formula	symmetry	theory	result	measured
beryllium oxide	P42/mnm	TASK	computed electronic band gap 9.6 eV	BeO (adamantine): band gap = 10.5 eV (300 K)
Pt5Zn	Cmmm	HISS+SOC	mean atomic volume 15 Å³/atom	-